DFT results

r2SCAN gives ordered Mg0.2Zn0.8S (I-4m2, tetragonal) a formation enthalpy of -1.1 eV per atom.
RS-DDH predicts that ZnGa4P4S (R3m, rhombohedral) has a theoretical direct gap E_g,dir of 2.322 eV.
PET-OMat-S (machine-learned potential) predicts that Ti3Co2Cu (P4/mmm) has a mean atomic volume of 14 A^3/atom.
PBEsol predicts that RbKCaH4 (I4mm, tetragonal) (remark: without LO-TO splitting) has a highest optical phonon frequency at Γ of 1217 cm⁻¹.